DFT results

- HfMn6Sn6 in #191: DFT (r2SCAN) density 8.38 g/cm³, energy above competing phases 15 meV/atom, cohesive energy 3.56 eV/atom, states at Fermi level 0.77 per eV per atom
- theta-Ni2Si in #194: DFT (r2SCAN) density 7.57 g/cm³, energy above competing phases 50 meV/atom, cohesive energy 5.12 eV/atom, states at Fermi level 0.56 per eV per atom [experiment: density 7.88 g/cm³ (θ, hexagonal, X-ray)]
- ordered Hg0.5Cd0.5Te in #115: r2SCAN+rVV10 elongation of the equilibrium shape 1, flatness of the equilibrium shape 1.327, share of the equilibrium shape on its main form of face 34 %, mean surface energy of the equilibrium shape 0.30 J/m², formation energy of a 5 nm particle -0.249 eV per atom, sphericity of the equilibrium shape 0.91
- RbLiTe in #129: hybrid DFT (HSE06) computed band gap 3.1 eV